## Ag3LiO6PbTi (space group C2)
HSE06 results
calculated lowest direct bandgap: 2.16 eV
calculated band gap with SOC: 2.16 eV

## SrW2O7 (space group P-1)
HSE06 results
calculated lowest direct bandgap: 3.97 eV

## Sr2PbBi2Si3O12 (space group P-1)
HSE06 results
calculated lowest direct bandgap: 4.07 eV

## Ca3P2 (space group Ia-3)
HSE06 results
calculated lowest direct bandgap: 2.58 eV

## CaMg2Te3 (space group P63/mmc)
HSE06 results
calculated lowest direct bandgap: 2.90 eV

## SrO (space group R-3m)
HSE06 results
calculated lowest direct bandgap: 4.73 eV
calculated band gap with SOC: 4.62 eV
measured: SrO (Fm-3m): band gap 6.0 eV; SrO (NaCl type, Fm-3m): smallest direct gap 5.79 eV (single crystal, 2 K, direct gap at X point)

## HfS5Y2 (space group Pnma)
r2SCAN results
calculated lowest direct bandgap: 1.55 eV

## Cd2SeTe (space group R3m)
HSE06 results
calculated lowest direct bandgap: 1.06 eV
calculated band gap with SOC: 0.77 eV

## Cd3Cs2Te4 (space group Ibam)
HSE06 results
calculated lowest direct bandgap: 2.49 eV
calculated band gap with SOC: 2.24 eV
measured: band gap 2.45 eV (single crystal, direct, undoped)

## CaIn2Se4 (space group Pnma)
HSE06+D3 results
calculated lowest direct bandgap: 1.73 eV
calculated band gap with SOC: 1.59 eV
mass density: 5.88 g/cm³
formation energy ΔE_cp relative to the most competing phases: 0 meV per atom

## In2PSb (space group I-42d)
HSE06 results
calculated lowest direct bandgap: 0.76 eV
calculated band gap with SOC: 0.64 eV

## La6YBiO12 (space group R-3)
HSE06 results
calculated lowest direct bandgap: 4.40 eV

## Ga2O5Sr2 (space group Ima2)
HSE06 results
calculated lowest direct bandgap: 3.43 eV

## AlMgNa3O6Sn (space group C2)
HSE06 results
calculated lowest direct bandgap: 5.40 eV
calculated band gap with SOC: 5.27 eV

## HfS4Sn (space group P2/m)
HSE06+D3 results
calculated lowest direct bandgap: 1.53 eV
calculated band gap with SOC: 0.68 eV
mass density: 5.43 g/cm³
formation energy ΔE_cp relative to the most competing phases: 61 meV per atom

## CsScS2 (space group R-3m)
r2SCAN+rVV10 results
calculated lowest direct bandgap: 2.71 eV